When Si substituting for Co at the coincidence interface of Si-terminated CoSi2(111) with bcc Ta(110) (one antisite atom per 1.22 nm², matched at 5:8 surface cells, rotated by 24.7°, Ta strained by 0.5% and -1.5%) is calculated with RPBE (remark: not checked against measurements; an idealized interface, with no sites tried inside the Ta), the segregation energy at the most stable site, relative to a substitutional site in bulk CoSi2 (negative = favorable segregation) is -0.15 eV.

We ran r²SCAN on cobalt substituting for silicon at the Σ5 (310)[001] symmetric tilt grain boundary in fluorite CoSi2 (0.89 nm² per antisite atom) (remark: not checked against measurements; the antisite atom relaxes over 1 Å off that site) and found that its segregation energy at the most stable site, relative to a substitutional site in bulk CoSi2 (negative = favorable segregation) is -1.16 eV.

When S substituting for Co at the coincidence interface of Si-terminated CoSi2(111) with Ta-terminated WC-type TaN(0001) (substitution at the most open Co site, coverage one solute per 0.86 nm², 7 and 12 surface cells matched, relative rotation 10.9°, TaN strained -2.2% and -2.2%) is calculated with r²SCAN (remark: not checked against measurements; an idealized interface, with no sites tried inside the TaN), the segregation energy from substitutional solution in the CoSi2 bulk (negative when the solute is bound) is -0.08 eV.

We ran r²SCAN on substitution of Si by Sb at the coincidence interface formed by the Si-terminated (111) surface of CoSi2 and the (0001) surface of β-Si3N4 (substitution at the most open Si site, coverage one solute per 0.49 nm², 4 and 1 surface cells matched, relative rotation 0°, Si3N4 strained -1.2% and -1.2%) (remark: not checked against measurements; an idealized interface, with no sites tried inside the Si3N4) and found that its segregation energy from substitutional solution in the CoSi2 bulk (negative when the solute is bound) is -0.22 eV.

When substitutional As on the Si site at the Si-terminated CoSi2(111)/Ru(0001) coincidence interface (Si-site substitution 1.0 Å from the interfacial plane, one impurity atom per 0.86 nm², supercell of 7:13 surface unit cells, 5.2° in-plane rotation, 2% and 2% strain applied to Ru) is calculated with r²SCAN (remark: not checked against measurements; an idealized interface, with no sites tried inside the Ru), the segregation energy from substitutional solution in the CoSi2 bulk (negative when the solute is bound) is -0.04 eV.

We ran r²SCAN on Cu substituting for Co at the coincidence interface of Si-terminated CoSi2(111) with Ti(0001) (substituting for Co 1.6 Å from the interface plane, one solute atom per 0.86 nm², matched at 7:12 surface cells, rotated by 10.9°, Ti strained by -2.2% and -2.2%) (remark: not checked against measurements; an idealized interface, with no sites tried inside the Ti; the partner has distorted; the host has moments that may be an artifact; the interface was relaxed in a higher electronic state) and found that its segregation energy from substitutional solution in the CoSi2 bulk (negative when the solute is bound) is 0.03 eV.